crystal & symmetry & measured & method & remark & result \\
\hline
L10 HgPt & - & HgPt (tetragonal, P4/mmm): Debye temperature = 206 K (199Hg Mössbauer recoil-free fraction) & PBEsol & - & single-crystal elastic constant C33 218.1 GPa; single-crystal elastic constant C44 47.49 GPa; isotropic Poisson ratio (VRH) 0.395; longitudinal sound velocity v_l (polycrystalline) 3.495 km/s; isotropic aggregate V_S 1.457 km/s; elastic-constant Debye temperature T_D 189.8 K \\
Ir5Th & P6/mmm, hexagonal & - & optB86b-vdW & doubtful: it includes the strain energy of another functional's geometry & formation energy -0.40 eV atom⁻¹ \\